Simulation summary

barium lanthanum oxide (Ba₂₄LaO₂₅) (I4/m) | r²SCAN | volume: 21.1 Å³ per atom
niobium rhodium telluride (Nb₄Rh₁₇Te₄) (Amm2), (001) facet | r²SCAN | adsorption energy of whole H2O in r2SCAN: -0.30 eV